{"formula": "product complex of the gas-phase ligand exchange Rh(hfac)(CO)2 + SiH3N(CH3)2 → Rh(N(CH3)2)(CO)2 + SiH3OC(CF3)(CHC(CF3)(O))", "case": "singlet; hfac: hexafluoroacetylacetonate", "xc": "ωB97X-D3(BJ)", "Rh-O bond length (bond that breaks during the reaction) [Å]": 3.11, "Rh–O Mayer BO (bond cleaved in the reaction)": 0.00, "Si-N bond length (bond that breaks during the reaction) [Å]": 1.85, "Si–N Mayer BO (bond cleaved in the reaction)": 0.85, "rhodium–nitrogen distance for the bond that the reaction forms [Å]": 2.10, "Mayer bond order of the new Rh–N bond made by the reaction": 0.36}